First-principles data

monoclinic Rb2BaO2 in #14 was studied in r2SCAN+rVV10 shifted to the HSE06 gap, where its onset of direct absorption at 1 per μm equals 3.50 eV, its calculated onset above band gap equals 0.57 eV, its onset of direct absorption at 10 per μm equals 4.23 eV, its direct absorption at 589 nm equals 0.00 per μm and its efficiency of an ideal solar cell 0.5 μm thick by direct absorption equals 1.7 %. Within r2SCAN, orthorhombic Sr2Rh2CuGe3 in #38 is found to have a unscreened plasma energy of free electrons of 3.17 eV, a least unscreened plasma energy over polarisations of 2.86 eV, a lowest plasmon of 13.78 eV, a plasmonic quality −ε1/ε2 at 633 nm of 0.04, a sunlight absorbed by an opaque piece of 49 % and a daylight through a 10 nm film of 34 %. Within r2SCAN, orthorhombic Sr3Au2Sn3 in #63 is found to have a unscreened plasma energy of free electrons of 3.02 eV, a least unscreened plasma energy over polarisations of 2.49 eV, a lowest plasmon of 11.69 eV, a sunlight absorbed by an opaque piece of 51 %, a daylight through a 10 nm film of 25 % and a width of hyperbolic range of 0.00 eV. CaSiF6·2H2O in P21/c was studied in r2SCAN, where its nearest neighbours (H–O) equals 0.97 Å, its nearest neighbours (Si–F) equals 1.68 Å and its nearest neighbours (Ca–F) equals 2.31 Å.